When the isolated neutral O–In diatomic system (lowest-lying state found, unrestricted orbitals) is calculated with scalar-relativistic r2SCAN, the net number of unpaired spins at a separation of 0.2 Å is 1, the net number of unpaired spins at a separation of 0.25 Å is 1, the net number of unpaired spins at a separation of 0.3 Å is 1, the net number of unpaired spins at a separation of 0.35 Å is 1, the net number of unpaired spins at a separation of 0.4 Å is 1 and the net number of unpaired spins at a separation of 0.45 Å is 1.
We ran r2SCAN with semicore states on an In atom (bonded to 5 O at 2.05 to 2.19 Å) in amorphous In-Zn oxide (In:Zn = 5:1) (defect-free, quenched sample 2) (remark: such values missed their lab check, which had only other elements; a learned potential made the glass) and found that its ¹¹⁵In quadrupole coupling C_Q (eQV_zz/h) is -206 MHz.
We ran r2SCAN+rVV10 on a parallel bilayer of WS2 on MoS2 in AbA CaC stacking (sites lettered from the bottom, anions in capitals, strained to a common lattice, doped by two symmetric gates, carriers at 300 K, atoms held fixed) (remark: not checked against measurements) and found that its fraction of holes in layer 1 from the bottom at p = 3×10¹³ cm⁻² is 0.45, its fraction of holes in layer 2 from the bottom at p = 3×10¹³ cm⁻² is 0.55, its fraction of holes in layer 1 from the bottom at p = 1×10¹³ cm⁻² is 0.44, its fraction of holes in layer 2 from the bottom at p = 1×10¹³ cm⁻² is 0.56, its fraction of holes in layer 1 from the bottom at p = 0.3×10¹³ cm⁻² is 0.43 and its fraction of holes in layer 2 from the bottom at p = 0.3×10¹³ cm⁻² is 0.57.
When the Σ31 (7-32)[11-2] symmetric tilt grain boundary in bcc W is calculated with RPBE (remark: the same calculation in r2SCAN missed its lab check), the grain boundary energy is 2.414 J m-2.
When a Zn atom (neighbours O at 1.90, 1.92 and 1.95 Å; H at 1.78 Å; nearest metal Zn at 2.76 Å; 1.78 Å from the defect) at interstitial H (charge 0; as H on metal; nearest metals Zn at 1.7 Å, Zn at 1.8 Å, In at 2.8 Å, Zn at 2.9 Å and Zn at 3.3 Å) in amorphous indium-zinc oxide (1:2 In:Zn) is calculated with LAK on r2SCAN geometries (remark: a learned potential made the glass; the structure isn't a minimum in HSE06; this form is never the stable one in HSE06), the atomic s spin population ρs in the PAW sphere is -0.007 electrons, the p-orbital spin population in the atom's PAW sphere is 0.008 electrons and the l = 2 spin population in the atom's PAW augmentation sphere is 0.048 electrons.
When monoclinic (P21/c) ZrO2 with Ga on 3.12% of the cation sites and Nb on 3.12% of the cation sites (stress-free, one quasi-random Zr30GaNbO64 cell) is calculated with DFT-PBEsol (remark: not checked against measurements), the average ion-clamped dielectric constant ε∞ is 5.35.
We ran HSE06 ΔSCF on r2SCAN+rVV10 geometries on a Cl atom (bonded to Ta; Cl-Ta 2.30 Å) of intact adsorbed TaCl5 on adsorbate-free Si(100) with buckled Si-Si dimers in a p(2×2) arrangement (at a coverage of 0.85/nm²) (remark: its lab check passed, but had no case like this; partly dissociated, with a bond stretched by over 18%; at best metastable, as a reacted form is lower; less sure, as electrons probably drifted into a level that the hole pulls down; a charge-transfer final state, so the main line may lie higher) and found that its Cl 2p3/2 core ionization energy (relative to the vacuum level of the surface with no adsorbate, calibrated using one experimental peak) is 204.30 eV.
When Al/Ni-terminated NiAl(110) with adsorbed CH₃CN is calculated with rev-vdW-DF2 (remark: this method missed its lab check), the adsorption energy, with more negative values meaning stronger binding is -1.11 eV and the formation energy (gas-phase references: CH₄, NH₃, H₂) is 2.29 eV.
When the (310) twin boundary in MnP-type NiSi is calculated with DFT-r2SCAN, the largest interstitial site radius, taken to the nearest atomic centre rather than the atom's surface is 2.08 angstrom.
When the isolated neutral Ar–Xe diatomic system (lowest electronic state found, relative to the separated-atom limit) is calculated with scalar-relativistic CCSD(T) (remark: the same calculation in r2SCAN missed its lab check on noble gases' repulsion below 80 eV), the pair interaction energy at an interatomic distance of 2.6 Å is 1.448 eV, the pair interaction energy at an interatomic distance of 2.8 Å is 0.734 eV, the pair interaction energy at an interatomic distance of 3 Å is 0.354 eV, the pair interaction energy at an interatomic distance of 3.25 Å is 0.126 eV, the pair interaction energy at an interatomic distance of 3.5 Å is 0.033 eV and the pair interaction energy at an interatomic distance of 3.75 Å is -0.002 eV.
When wurtzite Al₀.₆₇Sc₀.₃₃N alloyed with Be at 2.08% of the metal sites and O at 2.08% of the non-metal sites (unstressed, one Al₃₁Sc₁₆BeN₄₇O SQS, uniform polarity inversion across the flat-layer hexagonal state) is calculated with DFT (LDA) (remark: the same calculation in r2SCAN+rVV10 missed its lab check; real films switch at far lower fields), the ideal coercive field from the steepest point of the switching energy profile, forward is 7.9 MV/cm and the backward intrinsic coercive field (maximum-slope estimate from the switching path) is 8.8 MV/cm.
We ran r2SCAN+rVV10 on chlorine atom bound to the bare copper(111) surface (surface coverage 1.14 /nm²) (remark: this method missed its lab check) and found that its Ead (negative values indicate attraction to the surface) is -3.59 eV and its ΔE_ads relative to ½ Cl₂(g) is -2.28 eV.
When a Cr atom occupying an Al lattice site (CrAl) in Al₇GaN₈ (space group No. 8) (atomically ordered alloy, substitution at the 4b Wyckoff site, 4 neighbouring N atoms, average site–N distance 1.89 Å) is calculated with DFT-r2SCAN, the net atomic charge of Cr from Bader analysis, defect charge state +3 is 1.91 e, the net atomic charge of Cr from Bader analysis, defect charge state +2 is 1.85 e, the net atomic charge of Cr from Bader analysis, defect charge state +1 is 1.75 e, the net atomic charge of Cr from Bader analysis, defect charge state 0 is 1.59 e, the net atomic charge of Cr from Bader analysis, defect charge state -1 is 1.28 e and the net atomic charge of Cr from Bader analysis, defect charge state -2 is 0.87 e.
When one Cd atom on free-standing pristine monolayer h-BN is calculated with HSE06+rVV10 on r2SCAN+rVV10 geometries (remark: not checked against measurements), the through-sheet diffusion barrier from where the atom lands is 10.90 eV.
When AlMe2(OiPr) adsorbed on bare TiN(100) (adsorbed without dissociation, 0.86/nm²) is calculated with rev-vdW-DF2, the min. d(O–Ti), adsorbate O to surface Ti is 2.11 angstrom.
When Pbcn-phase Hf₀.₅Zr₀.₅O₂ with Ti substituting 6.25% of the cations (in-plane cell vectors of the polar phase's (001) plane scaled by -3% biaxial strain, own orientation of lowest energy, one special quasi-random Hf₁₅Zr₁₅Ti₂O₆₄ cell) is calculated with r2SCAN+rVV10, the O effective coordination number is 2.9 and the mean bond length at O sites is 2.065 angstrom.
When a normal Si–Si bond close to the interface between a nitrided SiO₂ film and a (001)-oriented Si substrate (1.2 Å into the Si from interface 1, total charge 0, reaction: Si-Si + HCl → Si-Cl + H-Si) is calculated with r2SCAN+rVV10 + transition-state theory with a kT/h prefactor (remark: one path at one site in one model; a route with other bond changes is lower; more than one step, with one saddle converged; not checked against measurements), the log10 of the zero-point-energy-corrected forward reaction frequency in Hz (s⁻¹) at 125 °C is -6.2, the log10 of the zero-point-energy-corrected forward reaction frequency in Hz (s⁻¹) at 400 °C is 1.8, the log10 of the ZPE-corrected reverse rate constant in s⁻¹ at 125 °C is -6.8 and the log10 of the ZPE-corrected reverse rate constant in s⁻¹ at 400 °C is 1.5.
When MoO2Cl2 adsorbed on AlN(0001) with θ(NH₂) = 0.75 and θ(NH₃) = 0.25 per top-layer Al atom (A = 1.00 nm² per cell) is calculated with transition-state theory on HSE06-D3(BJ)//r2SCAN+rVV10 (remark: not checked against measurements; includes a surface proton's move; the polar slab has an unscreened field), the molecular desorption activation energy from the local Arrhenius slope at 250 °C is 1.03 eV, the log10(k_des/s⁻¹) for molecular desorption at 150 °C is 7.0, the log10(k_des/s⁻¹) for molecular desorption at 250 °C is 9.3, the log10(k_des/s⁻¹) for molecular desorption at 350 °C is 10.9 and the log10(k_des/s⁻¹) for molecular desorption at 450 °C is 12.0.
When the reaction Hf-O + CH3OH → Hf-OCH3 + H-O of one molecule with one Hf-O bond in HfO₂ in the amorphous state (one Hf–O bond (2.4 Å, chosen for a low saddle-point energy), Hf under attack 6-fold coordinated by O, leaving O 4-fold by Hf at 88°, 122° and 132° to the bond) is calculated with PBE0-D3(BJ) on r2SCAN+rVV10 geometries (remark: barely checked against measurements; a learned potential made the glass; other bonds change too; probably about 0.2 eV too low, to judge by coupled cluster on molecules; the search is unsure in glasses with a metal; the attacked bond doesn't fully break), the ΔE‡ (relative to the separated gas molecule and glass) is 0.69 eV and the activation energy relative to the molecule's lowest-energy state next to the bond is 0.86 eV.
When randomly placed P atoms on Al sites in Al (space group Fm-3m) (2.9 per 100 lattice sites) is calculated with DFT-PBEsol, the typical nearest-neighbor distance d(P–P) is 4.57 angstrom, the typical distance d(P–Al) to the closest Al atom is 2.60 angstrom and the typical nearest-neighbor distance d(Al–Al) is 2.81 angstrom.
We ran PBE0-D3(BJ) on gaseous Si(CH2Ph)(OMe)3 and found that its total dipole moment is 1.13 D, its E(HOMO) is -6.76 eV, its calculated HOMO–LUMO gap is 6.48 eV, its vibrational zero-point energy is 651.6 kJ mol⁻¹, its S°_298 is 547 J/(mol K) and its harmonic frequency of the strongest IR band is 1146 cm-1.
When an O atom (neighbours In at 2.13 Å (which has 6 O), In at 2.13 Å (5 O), In at 2.21 Å (6 O), In at 2.31 Å (5 O); 2.99 Å from the defect) at an O vacancy holding one H (charge +1; as H on metal; the missing O was bonded to 4 In; nearest metals In at 2.2 Å, In at 2.2 Å, In at 2.4 Å, In at 2.6 Å and In at 3.6 Å) in amorphous In2O3 is calculated with HSE06 ΔSCF on r2SCAN geometries (remark: not checked against measurements; a learned potential made the glass; includes a lasting rearrangement of the glass; without the cell's charged background, about 0.2 eV higher per unit of positive charge), the XPS chemical shift ΔEb of the O 1s level relative to its mean in the defect-free film is -0.07 eV.
When polar orthorhombic (Pca21) Hf0.5Zr0.5O2 with Ti on 3.12% of the cation sites (stress-free, one quasi-random Zr16Hf15TiO64 cell, uniform polarization reversal through the tetragonal structure) is calculated with DFT-r2SCAN (remark: not checked against measurements), the ferroelectric switching energy barrier is 54.1 meV per formula unit, the ΔE between final and initial polarization states, E_final − E_initial, with dopants kept on their original sites is -0.1 meV per formula unit and the spontaneous polarization Ps (half the switched charge along c) is 51.3 μC cm⁻².
We ran PBE0-D3(BJ)//ωB97X-D3(BJ) on gaseous SbHBr (name: bromohydridoantimony) (remark: not checked against measurements) and found that its vertical ionization energy is 8.39 eV, its ionization energy (adiabatic) is 8.35 eV, its vertical electron affinity is 1.51 eV, its adiabatic electron affinity is 1.64 eV and its vertical detachment energy of the anion is 1.69 eV.